According to DFT-PBEsol, tetragonal MnNi5Cu2 in #139 (P = 12 GPa) has a relative volume change of -5.463 %. At the DFT-HSE06 level, hexagonal ZnTe in #181 (P = 6 GPa) shows a relative volume change of -8.848 %. At the DFT-r2SCAN level, tetragonal CaFe2C2 in #139 (P = 2 GPa) shows a relative volume change of -1.493 %. At the DFT-PBEsol level, Nd2FeCoO6 in P4/mmm (at 5 GPa) shows a relative volume change of -2.596 %. According to DFT-HSE06, scheelite-type YVO4 in #88 (P = 3 GPa) has a relative volume change of -1.865 %. At the DFT-PBEsol level, V3Nb3Ge2Si in P-62m (at 20 GPa) shows a relative volume change of -8.470 %. At the DFT-r2SCAN level, rhombohedral Pb3Hg2S4Te in #160 (P = 2 GPa) shows a relative volume change of -3.128 %. At the rev-vdW-DF2 level, tetragonal MgSn5O6 in #99 (P = 1.5 GPa) shows a relative volume change of -5.509 %. At the DFT-r2SCAN level, trigonal Ba3NbFe2S9 in #164 (P = 0.5 GPa) shows a relative volume change of -0.747 %. According to HSE06+D3, Ga7AlTe3Se5 in P3m1 (at 4 GPa) has a relative volume change of -11.03 %. At the DFT-r2SCAN level, tetragonal ZrPtGe2 in #129 (P = 4 GPa) shows a relative volume change of -2.723 %. At the DFT-r2SCAN level, trigonal K2AlF6 in #164 (P = 20 GPa) shows a relative volume change of -22.86 %.